Task: estimate the HSE result for the complex formed by C on the B site and C on the B site in h-BN [P63/mmc, hexagonal] (experimental lattice parameters, charge state +1, S = 1/2, approximately C_2v symmetry).
Answer: net spin on all the B atoms 0.18 electrons, net spin on all the C atoms 0.65 electrons and net spin on all the N atoms 0.17 electrons